Computed values

When the (101) facet of orthorhombic TcRuB$_4$ in Pmmn is calculated with r2SCAN, the specific surface energy is 2.83 J/m^2. When hexagonal Nb$_3$VN$_4$ in P$\bar{6}$m2 is calculated with r2SCAN, the ΔE$_f$ is -1.29 eV atom⁻¹. We ran HSE06 on tetragonal La$_2$Pd$_2$O$_5$ in P4$_2$/m and found that its net magnetization is 0.00 μB/atom. We ran r²SCAN+rVV10 on the (011) facet of orthorhombic Na$_5$InSe$_4$ in Pbca and found that its specific surface energy is 0.43 J/m^2.